With r2SCAN+rVV10, we obtain for the band of the umbrella of CH3 bonded to Hf (one mode per cell) at the reacting site after the step O-H* + Hf(MeCp)2Me(OMe) → O-Hf(MeCp)Me(OMe)* + MeCpH on SiO2(101) (α-cristobalite, 4.9 single silanols/nm²) (simulation cell of 1.6 nm²) (remark: such values missed their lab check in r2SCAN+rVV10; the product may have lower forms) a harmonic wavenumber of 1165 cm-1 and a harmonic wavenumber with D in place of H of 912 cm-1.

With DFT (LDA), we obtain for non-centrosymmetric orthorhombic Pca21 ZrO2 with S on 3.12% of the anion positions (mechanically free Zr32O62S2 cell, single-domain switching, spacer layers turning polar and polar layers nonpolar) (remark: not checked against measurements) an energy of the reversed state relative to the start, with the dopants left in place of 39.9 meV per formula unit and a spontaneous polarization (half the charge switched along c) of 57.9 μC/cm².

With r2SCAN+rVV10, we obtain for vanadium on Mo's site beside O on Te's site in free-standing monolayer 2H-MoTe2 (remark: such values missed their lab check) a transition level above valence band (0/-1) of 0.52 eV, a transition level below conduction band (0/-1) of 0.65 eV, a transition level relative to the vacuum level (0/-1) of -4.56 eV, a transition level above valence band (-1/-2) of 1.78 eV, a transition level below conduction band (-1/-2) of -0.61 eV and a transition level relative to the vacuum level (-1/-2) of -3.29 eV.

With DFT-HSE06, we obtain for a complex of a H interstitial and a H interstitial (H_i–H_i) in C-type Y2O3 (charge +1, spin 1/2, about C1 symmetry, nucleus: H with 1 O at 0.99 Å and 3 Y at 2.33 to 2.68 Å, part of the defect, 4.67 Å from the atom with the most spin) (remark: this charge is never the stable one) a principal ¹H hyperfine value (smallest in size) of -0.63 MHz, a principal ¹H hyperfine value (middle in size) of -0.93 MHz and a principal ¹H hyperfine value (largest in size) of 1.36 MHz.

With ωB97X-D3(BJ), we obtain for gaseous Ge(dmae)2 (name: bis(2-dimethylaminoethoxo)germanium) a Ge-O distance (center to ligand) of 1.869 Å, a Ge-N distance (center to ligand) of 2.402 Å, a N-Ge-N angle of 151 degrees, a smallest N-Ge-O angle of 79 degrees, a largest N-Ge-O angle of 82 degrees and a O-Ge-O angle of 99 degrees.

With rev-vdW-DF2, we obtain for solid Ba(thd)2(thf)4 (molecular crystal in the C2/c structure, primitive cell of 2 formula units) a mean Ba-O bond length of 2.751 Å, a shortest intermolecular C-H contact of 2.79 Å, a shortest intermolecular H-H contact of 2.29 Å and a shortest intermolecular C-C contact of 3.58 Å.

Calculations on an O atom (of a hydroxyl; neighbours Zn at 2.06 Å (which has 4 O), In at 2.20 Å (6 O), In at 2.32 Å (6 O); H at 0.983 Å; 0.98 Å from the defect) at interstitial H (charge +1; as a hydroxyl; nearest metals Zn at 2.4 Å, Ga at 2.4 Å, In at 2.6 Å, In at 2.6 Å and In at 2.7 Å) in a-InGaZnO (In:Ga:Zn = 1:2:1) (broadened by 1 eV, energy scale aligned to the experimental peak of ZnO) with LAK with a full core hole on r2SCAN geometries (remark: not checked against measurements; a learned potential made the glass) yield a peak cross-section of the O K-edge absorption (1st of 2 peaks) of 1.37 Mb and a peak cross-section of the O K-edge absorption (2nd of 2 peaks) of 1.13 Mb.

With collision theory for hard spheres 5 Å across, we obtain for the ligand exchange Sc(N(CH3)2)3 + SiH2Cl2 → Sc(N(CH3)2)2Cl + SiH2ClN(CH3)2 in the gas phase (remark: not checked against measurements; no saddle was found, and the real rate may be far lower) a log10 of an upper bound on the rate constant in cm³ molecule⁻¹ s⁻¹ (100 °C, high-pressure limit) of -9.6, a log10 of an upper bound on the rate constant in cm³ molecule⁻¹ s⁻¹ (200 °C, high-pressure limit) of -9.5, a log10 of an upper bound on the rate constant in cm³ molecule⁻¹ s⁻¹ (300 °C, high-pressure limit) of -9.5 and a log10 of an upper bound on the rate constant in cm³ molecule⁻¹ s⁻¹ (400 °C, high-pressure limit) of -9.4.

Calculations on the reaction Li* + F* + CF3COOH(g) → Li vacancy + Li(CF3COO)(g) + HF(g) at a top Li atom (originally bonded to 5 F) on LiF(100) (1.18 nm² cell) with rev-vdW-DF2//r2SCAN+rVV10 (remark: r2SCAN+rVV10 missed its lab check on which materials etch) yield an overall reaction energy per atom removed of 3.22 eV.

Calculations on RhSi deposition by thermal ALD on (011)-oriented, silicon-terminated RhSi (isostructural with MnP, b < a < c) exposed to RhH(PF3)4 and then SiH3Cl in each cycle (doses: 10 Pa for 2 s then 100 Pa for 10 s, with 5 s purges) with a mean-field microkinetic model on optB88-vdW//rev-vdW-DF2 (worse than guessing on published processes) (remark: this model missed its lab check; growth from the precursor alone may be false; some by-products' volatility is assumed; no growth of RhSi, with solid SiP favoured; that may be false, as this functional puts deposition too far uphill; not yet steady) yield a net Rh growth per cycle (300 °C) of 0.038 atoms/nm², a net Si growth per cycle (300 °C) of 0.051 atoms/nm², a net Rh growth per cycle (400 °C) of 0.047 atoms/nm² and a net Si growth per cycle (400 °C) of 0.062 atoms/nm².

With HISS, we obtain for missing O atom with S added, near the boundary of amorphous HfO2 on amorphous SiO2 (1.2 Å into the a-HfO2 from interface 1) (remark: one site in one model; the defect moves or rebonds away from this site; includes a wider rearrangement of the stack; the same calculation in HSE06 missed its lab check) a transition level above valence band of amorphous HfO2 (+4/0) of 2.63 eV.

With PW6B95-D3(BJ)//ωB97X-D3(BJ), we obtain for the gas-phase ligand-exchange reaction SiBr4 + Al(C2H5)3 → SiBr3CH2CH3 + Al(C2H5)2Br (remark: not checked against measurements) an activation enthalpy at 298 K (from separated reactants, singlet path) of 59.4 kJ/mol.